With HSE06 hybrid DFT, we obtain for wurtzite Al0.67Sc0.33N with O on 6.25% of the anion sites and compensating vacancies on 2.08% of the cation sites (stress-free, one quasi-random Al31Sc16N45O3 cell) (remark: the same calculation in r2SCAN+rVV10 missed its lab check) a kt2 (electromechanical coupling) of 19.7 %.
With HSE06 hybrid DFT, we obtain for wz-ZnO with Sc and compensating vacancies on 4.17% and 2.08% of the cation lattice sites, respectively (relaxed lattice parameters and positions (zero stress), one Zn45Sc2O48 SQS, no configurational averaging) (remark: not checked against measurements; functionals disagree widely) a kt2 (electromechanical coupling) of 14.1 %.
With r2SCAN meta-GGA, we obtain for Gd-substituted wurtzite AlN (33.3% cation-site substitution) ((0001) film, biaxial strain ε = -1%, one quasi-random cation arrangement in an Al32Gd16N48 cell) (remark: the same calculation in r2SCAN+rVV10 missed its lab check) a kt2 (electromechanical coupling) of 7.3 %.
Calculations on wurtzite AlN with In on 16.7% of the cation sites and Gd on 16.7% of the cation sites (stress-free, one quasi-random Al32In8Gd8N48 cell) with HSE06 hybrid DFT (remark: the same calculation in r2SCAN+rVV10 missed its lab check) yield a kt2 (electromechanical coupling) of 7.3 %.
With HSE06 hybrid DFT, we obtain for wurtzite ZnO with Mg on 25% of the cation sites, with the dopants confined to every second basal plane (stress-free, Zn36Mg12O48 cell) (remark: not checked against measurements) a kt2 (electromechanical coupling) of 9.9 %.
Calculations on La-substituted wurtzite Al0.75Sc0.25N (8.33% cation-site substitution) ((0001) film, biaxial strain ε = -1%, one quasi-random cation arrangement in an Al32Sc12La4N48 cell) with r2SCAN+rVV10 (remark: this method missed its lab check) yield a kt2 (electromechanical coupling) of 12.1 %.
Calculations on Ca and Hf co-doped wurtzite GaN (12.5% and 12.5% of cation sites, respectively) (relaxed lattice parameters and positions (zero stress), one Ga36Ca6Hf6N48 SQS, no configurational averaging) with HSE06 hybrid DFT (remark: not checked against measurements) yield a kt2 (electromechanical coupling) of 5.9 %.
Calculations on wurtzite AlN with B on 8.33% of the cation sites, with the dopants confined to every second basal plane (stress-free, Al44B4N48 cell) with HSE06 hybrid DFT (remark: the same calculation in r2SCAN+rVV10 missed its lab check) yield a kt2 (electromechanical coupling) of 6.4 %.
Calculations on La-substituted wurtzite Al0.67Sc0.33N (16.7% cation-site substitution) ((0001) film, biaxial strain ε = +3%, one quasi-random cation arrangement in an Al24Sc16La8N48 cell) with DFT-LDA (remark: the same calculation in r2SCAN+rVV10 missed its lab check) yield a kt2 (electromechanical coupling) of 25.5 %.
With DFT-LDA, we obtain for Y-substituted wurtzite Al0.83Sc0.17N (8.33% cation-site substitution) (relaxed lattice parameters and positions (zero stress), one Al36Sc8Y4N48 SQS, no configurational averaging) (remark: the same calculation in r2SCAN+rVV10 missed its lab check) a kt2 (electromechanical coupling) of 17.8 %.
With HSE06 hybrid DFT, we obtain for La-substituted wurtzite AlN (8.33% cation-site substitution) (relaxed lattice parameters and positions (zero stress), one Al44La4N48 SQS, no configurational averaging) (remark: the same calculation in r2SCAN+rVV10 missed its lab check) a kt2 (electromechanical coupling) of 6.5 %.
Calculations on Sr and Si co-doped wurtzite GaN (4.17% and 4.17% of cation sites, respectively) (relaxed lattice parameters and positions (zero stress), one Ga44Sr2Si2N48 SQS, no configurational averaging) with DFT (PBEsol) (remark: not checked against measurements) yield a kt2 (electromechanical coupling) of 1.5 %.